| formula | space group | method | bulk elastic modulus [GPa] |
|---|---|---|---|
| Al5GaN3P3 | P3m1 | PBEsol | 117 |